DFT results

Task: estimate the SevenNet-0+D3(BJ) (machine-learned potential) result for In2SeS (P-3m1).
Answer: GH 14.03 GPa, Young's modulus (Voigt–Reuss–Hill average) 37.21 GPa, elastic stiffness coefficient c11 73.53 GPa, elastic stiffness coefficient c12 35.47 GPa, elastic stiffness coefficient c13 16.84 GPa and elastic stiffness coefficient c33 49.10 GPa

Task: estimate the PBEsol result for Al_Si (site 2 of 3) in SnSi2Ge3 (Cm, monoclinic) (1-in-12 replacement).
Answer: calculated energy of the lowest unoccupied state relative to the highest occupied state 0.000 eV

Task: estimate the HSE06@PBE result for an atomically thin sheet of 1T-hafnium(IV) sulfide (number of layers: 5).
Answer: calculated minimum direct band gap 2.850 eV

Task: estimate the SevenNet-0+D3(BJ) (machine-learned potential) result for an atomically thin sheet of Sb4Se3Te3 (Pm, monoclinic) (1L nanosheet).
Answer: energy of cleavage 0.49 J/m2

Q: What does PBE+D3(BJ) give for InGaSSe (P-3m1)?
A: The bulk elastic modulus is 31 GPa.

Task: estimate the revPBE result for indium monobismuthide (InBi) (F-43m, cubic) (remark: doubtful).
Answer: near-Fermi-level density of states (DOS, window half-width ≈ 0.2 eV) 0.076 states/eV per atom

Task: estimate the PBE result for a (010)-oriented As2Sb2S3Te3 surface (C2/m, monoclinic) (6.0 Å thick film).
Answer: E_surf 0.27 J/m2

Q: What does PBEsol give for a (100)-oriented La4N3H3 surface (P2/m, monoclinic) (6.0 Å thick film)?
A: The film thickness measured between the outermost atomic centers is 4.128 Å and the smallest interatomic separation is 2.178 Å.

Q: What does r²SCAN give for Sb_Te (site 1 of 3) in Sn4Ge2Se3Te3 (Pm, monoclinic) (1-in-6 replacement)?
A: The substitution energy is 0.61 eV.

Task: estimate the RPBE result for In3Al2GaP3As3 (Cm, monoclinic).
Answer: average electron effective mass 0.09 m₀

Task: estimate the HSE06 result for a (100)-oriented PbSnSe2 surface (P4/nmm, tetragonal) (6.5 Å thick film).
Answer: calculated minimum direct band gap 1.385 eV

Task: estimate the PBE result for Zn7CdS4Se3Te (Pm).
Answer: V/N 23.2 Å3/atom

Task: estimate the AM05 result for a neutral N interstitial in PdSbSe (P213) (24-atom cell).
Answer: near-Fermi-level density of states (DOS, window half-width ≈ 0.4 eV) 0.410 states/eV per atom

Q: What does PBEsol give for N_O (next to 2 Si) in GeSi3O8 (P-4, tetragonal) (1-in-16 replacement)?
A: The cell parameter a is 4.974 Å, the c lattice constant is 7.471 Å, the average of the 2 shortest interatomic distances from the doping site is 1.709 Å and the relative change in volume per atom is 1.377 %.

Task: estimate the PBEsol result for a (10-10)-oriented Cs2ClBr surface (R-3m, rhombohedral) (4.4 Å thick film).
Answer: ionization potential 5.18 eV

Q: What does MEAM (force field) give for a (001)-oriented fcc iridium surface (Fm-3m, cubic) (9.6 Å thick film)?
A: The E_surf is 2.91 J/m2.

Task: estimate the PET-OMat-S (machine-learned potential) result for a (110)-oriented B2 ScAg surface (12.0 Å thick film).
Answer: E_surf 1.03 J/m2

Task: estimate the PBEsol result for In6AsSb5 (P3m1, trigonal).
Answer: GH 20.79 GPa, Young's modulus (Voigt–Reuss–Hill average) 53.91 GPa, elastic stiffness coefficient c11 75.90 GPa, elastic stiffness coefficient c12 30.56 GPa and elastic stiffness coefficient c13 25.80 GPa

Task: estimate the PET-OMat-S (machine-learned potential) result for Ag2PdSn (Pmmn, orthorhombic).
Answer: V/N 18.2 Å3/atom

Q: What does PBE+D3(BJ) give for an atomically thin sheet of ZrSn3S8 (P2/m, monoclinic) (number of layers: 2)?
A: The EA is 5.86 eV.

Task: estimate the PBE result for W_Fe in hcp elemental iron (P63/mmc, hexagonal) (4.17% W doping) (remark: doubtful).
Answer: cell parameter a 2.479 Å, c lattice constant 3.926 Å, average of the 12 shortest interatomic distances from the doping site 2.507 Å and relative change in volume per atom 2.753 %

Task: estimate the PBE result for MgSc2N2F2 (F-43m, cubic).
Answer: cell parameter a 9.106 Å, volumetric mass density 3.171 g/cm^3, average nearest-neighbor distance 2.060 Å and average bond length from Mg to its 4 closest atoms 2.095 Å

Q: What does PBEsol give for Pt_Rh (next to 6 Al and 3 Th) in ThRhAl (P31m, trigonal) (1-in-9 replacement)?
A: The near-Fermi-level density of states (DOS, window half-width ≈ 0.4 eV) is 0.625 states/eV per atom.

Task: estimate the WC result for the (110) surface of V2WTi (Fm-3m) (8.7 Å film).
Answer: near-Fermi-level density of states (DOS, window half-width ≈ 0.2 eV) 1.594 states/eV per atom